Task: estimate the r²SCAN+rVV10 result for a free-standing (100) film of 6 cation layers cut from θ (C2/m) Al2O3 (indexed on a 11.8 × 2.9 × 5.6 Å cell, 2×1 cell, with 2 H2O taken up on each face per 33 Å² cell) (remark: not checked against measurements).
Answer: average bond distance in metal layer 1 counting inward from the surface (mean of top and bottom) 1.843 Å, average bond distance in metal layer 2 counting inward from the surface (mean of top and bottom) 1.850 Å and average bond distance in metal layer 3 counting inward from the surface (mean of top and bottom) 1.850 Å

Task: estimate the r²SCAN+rVV10 result for the etch step (*O)3SiF + H2O(g) → (*O)2SiF(OH) + *OH (H2O breaking the Si-O back bond) on OH-terminated a-SiO2, 4.1 OH/nm² (bonded neighbors of one Si in the initial state: F (1.58 Å), O (1.60 Å), O (1.61 Å), O (1.64 Å), lateral cell area 1.45 nm²) (remark: one patch of a glass that a learned potential made; one site of one small amorphous model; the reference surface relaxed to a lower form; the surface is metastable, as it has a lower form).
Answer: r(Si-O) at the TS, bond formed 1.74 Å, r(O-H) at the TS, bond formed 1.85 Å, oxygen-hydrogen distance in the transition-state geometry, for the bond that breaks 0.98 Å, silicon-oxygen distance in the transition-state geometry, for the bond that breaks 2.22 Å and lower bound on ν‡, the imaginary frequency at the saddle point 187 cm-1

Q: What does scalar-relativistic Hartree-Fock give for an isolated pair of neutral Br and Sb atoms (lowest electronic state found, relative to the separate atoms) (remark: not checked against measurements)?
A: The interaction energy ΔE_int at 0.3 Å is 10580.0 eV, the interaction energy ΔE_int at 0.35 Å is 7207.8 eV, the interaction energy ΔE_int at 0.4 Å is 5073.3 eV, the interaction energy ΔE_int at 0.45 Å is 3573.1 eV, the interaction energy ΔE_int at 0.5 Å is 2598.1 eV and the interaction energy ΔE_int at 0.6 Å is 1484.8 eV.

Q: What does PBEsol (partly with r²SCAN force constants) + T-matrix and Boltzmann transport give for substitutional H on the P site (H_{P}) in zinc-blende InP [#216] (defect charge +2, H in a relaxed off-site position, scattering by free carriers excluded, 1e20 defects per cm³) (remark: the same calculation in r2SCAN missed its lab check on dopants that give free carriers)?
A: The lattice thermal conductivity at room temperature with defect scattering from the mass difference only is 45.4 W/mK.

Task: estimate the r²SCAN-D4/SMD//B3LYP-D4 result for the conversion of HCl and InCl2(NH2)(H2O) to NH3 and InCl3(H2O) in an aqueous medium (non-ionized species at 1 mol·L⁻¹ in pure water, solvent not modeled explicitly) (remark: checked against only a few measurements).
Answer: ΔrG(25 °C) -36.3 kJ/mol

Task: estimate the r²SCAN+rVV10 result for ZrO2, polar orthorhombic Pca21 structure, O sublattice 4.69% vacant with no charge compensation (Zr32O61 cell at its equilibrium lattice parameters).
Answer: average QTAIM atomic charge of Zr 2.57 e and average QTAIM atomic charge of O -1.35 e

Q: What does DFT (r2SCAN) give for an O atom (neighbours Ga at 1.80 Å (which has 4 O), Ga at 1.85 Å (5 O), Ga at 1.93 Å (5 O)) in amorphous In-Ga oxide (In:Ga = 1:5) (defect-free, quenched sample 1) (remark: not checked against measurements; a learned potential made the glass)?
A: The initial-state O 1s core-level shift (CLS) from the mean O binding energy in the defect-free film is -0.35 eV.

Task: estimate the RPBE//rev-vdW-DF2 result for NH2 on Ir(111) in the presence of preadsorbed acac (3.1 ligands/nm²) (1.61 nm² cell, acac: acetylacetonate) (remark: the same calculation in rev-vdW-DF2 missed its lab check on clean surfaces; the layer rearranges into a lower form than its reference; the layer has a lower arrangement that the search missed; the search may have missed a lower arrangement of the layer).
Answer: formation energy w.r.t. NH3(g) + H2(g) 1.00 eV